Calculated properties

Cu$_{7}$O$_{4}$(TeO$_{4}$)$_{2}$(SO$_{4}$)$_{2}$ [P-1] by DFT (r2SCAN) => electrons per atom (filled shells, S 3p) 1.2, band centre from the Fermi level (filled shells, S 3p) -7.10 eV, electrons per atom (filled shells, O 2p) 4.9, band centre from the Fermi level (filled shells, O 2p) -3.72 eV
LaCuAl [P21/c] by DFT (r2SCAN) => reflectance (450 nm) 54 %, reflectance (550 nm) 54 %, reflectance (633 nm) 55 %, reflectance (650 nm) 56 %
Cr$_{2}$GeO$_{4}$F$_{2}$ [Pnma] by hybrid DFT (HSE06) => calculated least direct gap 5.12 eV
Ti5Ru4Ir [P4/mmm] by DFT (r2SCAN) => interband ε2 (0.5 eV) 41, interband ε2 (0.75 eV) 29, interband ε2 (1 eV) 22, interband ε2 (1.25 eV) 18, interband ε2 (1.5 eV) 20, interband ε2 (2 eV) 35
Sn(PF$_{6}$)F [P1] by hybrid DFT (HSE06) => calculated least direct gap 6.28 eV, calculated band gap with spin-orbit coupling 6.20 eV, calculated least direct gap with spin-orbit coupling 6.23 eV
C36H38N4O2 [C2] by r²SCAN+rVV10 => volume 9 Å³/atom
TlFeTeO$_{6}$ [P-31c] by r²SCAN+U => electron density of states mass 0.25 m_e, effective density of conduction states at 300 K 3.2e+18 per cm³, distance to the next conduction band of its spin 1.59 eV, hole mass 6.9 m_e, hole density of states mass 12 m_e, effective density of valence states at 300 K 1.1e+21 per cm³
AgZn$_{2}$ [Cmcm] by DFT (r2SCAN) => reflectance (450 nm) 67 %, reflectance (550 nm) 60 %, reflectance (633 nm) 61 %, reflectance (650 nm) 67 %
6H-zinc selenide by DFT (r2SCAN) => electrons per atom (filled shells, Zn 3d) 10, band centre from the valence band top (filled shells, Zn 3d) -6.41 eV, electrons per atom (filled shells, Se 4p) 5.2, band centre from the valence band top (filled shells, Se 4p) -2.49 eV
NOCl [P21/c] by hybrid DFT (HSE06) => calculated band gap 2.8 eV
Cs4La3YO8 [R-3m] by hybrid DFT (HSE06) => calculated band gap with spin-orbit coupling 3.73 eV
BaAu2Zn2 [I4/mmm] by DFT (r2SCAN) => states at the Fermi level per eV per atom of its element (Ba 5d) 0.67, states at the Fermi level per eV per atom of its element (Au 5d) 0.054, states at the Fermi level per eV per atom of its element (Zn 3d) 0.004